DFT results

Compound; Symmetry; Method; Calculated band gap [eV]
Pd4NiCoSn2; Pmmm; HSE06; 0.0
Sr3Pd3Ga2Sn; Imm2; optB88-vdW; 0.0
Y3Fe2Co6Ni; R-3m; PBEsol+DMFT; 0.0
TaPt6Ga; Cmmm; PBEsol; 0.0